Calculated properties

compound; space group; case; theory; remark; result
monoclinic hafnium dioxide; P21/c, monoclinic; Lu_Hf-N_O complex; PBE0; the host may rearrange around Lu_Hf–N_O(+1); (2-/+) transition level above the valence band 2.44 eV
Zn2Si2AsP3; C2; P vacancy, site 2b at 0 0.74 0.5; HSE06; -; "(0/+) donor level above the valence band 0.82 eV; (0/+) donor level below the conduction band 1.08 eV; (-/0) acceptor level above the valence band 0.93 eV; (-/0) acceptor level below the conduction band 0.97 eV"
ZrCaNa2Si2O7F2; P21/c, monoclinic; point defect V_F, reduced coordinates (0.13, 0.61, 0.52), position 4e; DD-RSH-CAM; -; "(0/+) donor level above the valence band 7.17 eV; (0/+) donor level below the conduction band 2.30 eV; (-/0) acceptor level above the valence band 8.62 eV; (-/0) acceptor level below the conduction band 0.85 eV"
bixbyite indium sesquioxide; Ia-3, cubic; C_O-F_O complex; PBE0; "the host may rearrange around C_O–F_O(+5); C_O–F_O(+5) may not be converged"; (3+/5+) transition level above the valence band 2.18 eV